## cubic YHO [#216]
HSE06 hybrid DFT results
calculated band gap: 4.97 eV
observed: YHO (fcc): optical gap = 3.6 eV (film, direct allowed transitions, approximate value)

## Tl2BaNbBr8 [#10]
HSE06 hybrid DFT results
calculated band gap: 1.73 eV

## C13H9NO2 [#4]
r2SCAN+rVV10 results
calculated band gap: 2.94 eV

## La3Al2Ge4 [#12]
r2SCAN meta-GGA results
calculated band gap: 0.00 eV

## K3PaSi2O8 [#164]
HSE06 hybrid DFT results
calculated band gap: 4.31 eV

## LiBaCeTe3 [#63]
r2SCAN+rVV10 results
calculated band gap: 0.78 eV

## TaCo [P63/mmc]
r2SCAN meta-GGA results
calculated band gap: 0.00 eV

## Ca4Sb3 [#55]
HSE06 hybrid DFT results
calculated band gap: 0.63 eV